DFT results

When intermetallic VRu2Rh8Ir (Pmm2) is calculated with r²SCAN, the width of the hyperbolic range of photon energy is 0.00 eV, the chroma C* is 1, the lightness L* is 88, the redness a* is 1, the yellowness b* is 1 and the least plasma energy over polarisations is 3.51 eV. We ran r²SCAN on intermetallic Rh2Ir (I4_1/amd) and found that its width of the hyperbolic range of photon energy is 0.00 eV, its chroma C* is 3, its lightness L* is 92, its redness a* is -1, its yellowness b* is 2 and its least plasma energy over polarisations is 8.14 eV. We ran r2SCAN+rVV10 on copper selenide (Cu2Se3) (Fdd2) and found that its width of the hyperbolic range of photon energy is 0.00 eV, its chroma C* is 3, its lightness L* is 72, its redness a* is 3, its yellowness b* is -1 and its least plasma energy over polarisations is 1.65 eV. We ran r²SCAN on CaAl3 (P63/mmc) and found that its width of the hyperbolic range of photon energy is 0.00 eV, its chroma C* is 1, its lightness L* is 85, its redness a* is -1, its yellowness b* is 0.0 and its least plasma energy over polarisations is 4.08 eV. We ran r²SCAN on ordered LiIn0.5Al0.5 (R-3m) and found that its width of the hyperbolic range of photon energy is 0.00 eV, its chroma C* is 4, its lightness L* is 83, its redness a* is 1, its yellowness b* is -4 and its least plasma energy over polarisations is 2.51 eV. We ran r²SCAN on Ba2Pd (I41/amd) and found that its width of the hyperbolic range of photon energy is 0.00 eV, its chroma C* is 20, its lightness L* is 72, its redness a* is -5, its yellowness b* is 19 and its least plasma energy over polarisations is 2.00 eV. We ran r²SCAN on Zr2CI2 (P-3m1) and found that its width of the hyperbolic range of photon energy is 0.00 eV, its chroma C* is 5, its lightness L* is 59, its redness a* is -5, its yellowness b* is 2 and its least plasma energy over polarisations is 0.19 eV. When hafnium tin sulfide (Hf3Sn5S12) (R-3m) is calculated with r2SCAN+rVV10, the width of the hyperbolic range of photon energy is 0.34 eV, the chroma C* is 12, the lightness L* is 53, the redness a* is 3, the yellowness b* is -11 and the least plasma energy over polarisations is 0.03 eV. When Ca2Al3Si5 (Pm) is calculated with r²SCAN, the width of the hyperbolic range of photon energy is 0.36 eV, the chroma C* is 6, the lightness L* is 71, the redness a* is 2, the yellowness b* is -6 and the least plasma energy over polarisations is 1.18 eV. When Mg6NiPd5 (P-3m1) is calculated with r²SCAN, the width of the hyperbolic range of photon energy is 0.00 eV, the chroma C* is 11, the lightness L* is 84, the redness a* is 0.00, the yellowness b* is 11 and the least plasma energy over polarisations is 6.82 eV. We ran r²SCAN on VRuIr6 (Fm-3m) and found that its width of the hyperbolic range of photon energy is 0.00 eV, its chroma C* is 1, its lightness L* is 87, its redness a* is 0.00, its yellowness b* is -1 and its least plasma energy over polarisations is 7.50 eV. When Ti5SiSb2 (I4/mcm) is calculated with r²SCAN, the width of the hyperbolic range of photon energy is 0.00 eV, the chroma C* is 3, the lightness L* is 72, the redness a* is 2, the yellowness b* is -2 and the least plasma energy over polarisations is 1.94 eV. We ran r²SCAN on thorium aluminum carbide (ThAl3C3) (P6_3/mmc) and found that its width of the hyperbolic range of photon energy is 0.59 eV, its chroma C* is 6, its lightness L* is 66, its redness a* is -5, its yellowness b* is -3 and its least plasma energy over polarisations is 1.13 eV. We ran r2SCAN+rVV10 on AsTe3 (R-3m) and found that its width of the hyperbolic range of photon energy is 0.00 eV, its chroma C* is 1, its lightness L* is 98, its redness a* is 0.00, its yellowness b* is 1 and its least plasma energy over polarisations is 10.36 eV. When Ti5Ge2N8 (R-3m) is calculated with r²SCAN, the width of the hyperbolic range of photon energy is 0.13 eV, the chroma C* is 8, the lightness L* is 63, the redness a* is 3, the yellowness b* is 8 and the least plasma energy over polarisations is 0.20 eV. When Y2Sc4SiS5 (Cmmm) is calculated with r²SCAN, the width of the hyperbolic range of photon energy is 0.00 eV, the chroma C* is 3, the lightness L* is 58, the redness a* is 2, the yellowness b* is -1 and the least plasma energy over polarisations is 3.90 eV.